Simulation summary

- tetragonal Pb2CsF5 [I4/mmm]: GGA-PBEsol (remark: without LO-TO splitting) highest optical phonon frequency at Γ 314 cm-1